When orthorhombic CaO6TeTi (space group Pna2_1) is calculated with r2SCAN, the bulk modulus is 144 GPa.
We ran r2SCAN+U on Ba2In2O5 (space group Pbam) and found that its bulk modulus is 100 GPa.
We ran r2SCAN on triclinic CMn12P23 (space group P1) and found that its bulk modulus is 125 GPa.
We ran r2SCAN on orthorhombic FO4Y3 (space group Cmc2_1) and found that its bulk modulus is 119 GPa.
When CsTiNb2W8Si22N44 (space group Pm) is calculated with r2SCAN, the bulk modulus is 73 GPa.
When monoclinic Ge3TeZr5 (space group C2/c) is calculated with r2SCAN, the bulk modulus is 119 GPa.
We ran r2SCAN on tetragonal B2GaMn5 (space group I4/mcm) and found that its bulk modulus is 135 GPa.
When orthorhombic O8Sn3Zr (space group Pmmm) is calculated with r2SCAN, the bulk modulus is 208 GPa.
We ran r2SCAN on cubic Ca3MgO4 (space group Pm-3m) and found that its bulk modulus is 125 GPa.
We ran r2SCAN+rVV10 on monoclinic EuGaHg7P15 (space group Cm) and found that its bulk modulus is 36 GPa.
We ran r2SCAN on tetragonal AuPdTi6 (space group P4/mmm) and found that its bulk modulus is 135 GPa.
When GaAlTeO6 (space group P42nm) is calculated with r2SCAN, the bulk modulus is 221 GPa.
When K2Ba5Mg3H18 (space group R-3m) is calculated with r2SCAN, the bulk modulus is 32 GPa.
When monoclinic Ga3InS6 (space group Pc) is calculated with r2SCAN+rVV10, the bulk modulus is 37 GPa.
We ran r2SCAN on SrCa2Ni3Ir3 (space group P2) and found that its bulk modulus is 129 GPa.
When monoclinic BaH12Ir2La2Te (space group C2/m) is calculated with r2SCAN, the bulk modulus is 53 GPa.
We ran r2SCAN+U on triclinic HfO25V9 (space group P-1) and found that its bulk modulus is 37 GPa.
When hexagonal IrNi9Sc2 (space group P-6m2) is calculated with r2SCAN, the bulk modulus is 183 GPa.
We ran r2SCAN+U on tetragonal BO4V (space group I-4) and found that its bulk modulus is 21 GPa.
When rhombohedral lead lutetium tantalate (space group R3) is calculated with r2SCAN+rVV10, the bulk modulus is 120 GPa.
We ran r2SCAN on Ta2Nb2BiSe (space group Pmma) and found that its bulk modulus is 55 GPa.
We ran r2SCAN on orthorhombic Au6Ba5 (space group Cmmm) and found that its bulk modulus is 36 GPa.
When tetragonal As8O35SrV11 (space group P4) is calculated with r2SCAN+U, the bulk modulus is 32 GPa.
We ran r2SCAN+U on hexagonal CoKO2 (space group P6_3/mmc) and found that its bulk modulus is 147 GPa.